formula	symmetry	theory	E<sub>form</sub> [eV per atom]
ScAg<sub>2</sub>Al<sub>5</sub>	Pmma, no. 51	DFT-r2SCAN	-0.23